Experimentally, SbSBr (Pnma) has a band gap of 2.2 eV (single crystal, photoconductivity spectrum).
Task: estimate the DFT-HSE06 result for SbSBr in Pnma.
Answer: computed band gap 2.35 eV

Q: What does DFT-r2SCAN give for BaLaTiO4 in P4/nmm?
A: The computed band gap is 0.00 eV.

Q: What does DFT-PBE give for NaYIn2F6 in Fm-3m?
A: The computed band gap is 3.60 eV.

Task: estimate the DFT-r2SCAN result for H5Hf2SiW2 in P4/nmm, #129.
Answer: computed band gap 0.00 eV

Q: What does DFT-r2SCAN give for Co4MgY in F-43m, #216?
A: The computed band gap is 0.00 eV.

In the lab, Cu2O (Pn-3m) shows a band gap of 2.17 eV (0 K).
Task: estimate the DFT-HSE06 result for Cu2O in I4/mmm, #139.
Answer: computed band gap 2.04 eV

Q: What does DD-r2SCANH with spin-orbit coupling give for CoH5Sr2 in I4mm, #107?
A: The computed band gap is 1.01 eV.

Task: estimate the DFT-HSE06 result for BaNO3Re in P-1, #2.
Answer: computed band gap 4.55 eV